Calculated properties

WRe3C2 (space group P-6m2, No. 187) by r2SCAN meta-GGA => shear modulus G 273.3 GPa, Young's modulus of elasticity 671 GPa
Y6Fe3Ni (space group Amm2, No. 38) by r2SCAN meta-GGA => shear modulus G 19 GPa, Young's modulus of elasticity 52 GPa
Na3LiCd2Bi2O (space group Immm, No. 71) by r2SCAN+rVV10 => shear modulus G 21 GPa, Young's modulus of elasticity 52 GPa
TiV2Si (space group P42/mmc, No. 131) by DFT (PBEsol) => shear modulus G 59.4 GPa, Young's modulus of elasticity 161 GPa